Simulation summary

VMnRu2 (P4/mmm) by HSE06 → average volume per atom 13.5 Å3/atom
Y2H2SeS3 (Pm), under uniaxial strain of +1.5% in the [010] direction by optB88-vdW → average volume per atom 21.9 Å3/atom
GaAlB2N4 (R3m) by MACE-MPA-0 (machine-learned potential) → C44 100.4 GPa, Poisson's ratio (Hill) 0.290, estimated Vickers hardness (empirical correlation) 18.68 GPa, polycrystalline longitudinal sound velocity 9.856 km s⁻¹, transverse sound velocity vt of the polycrystalline aggregate 5.361 km s⁻¹, ΘD (elastic) 875.7 K
lithium hexahydridoplatinate(IV) (Fm-3m), +1.2% biaxial strain parallel to (001) by r²SCAN → static relative permittivity 13.1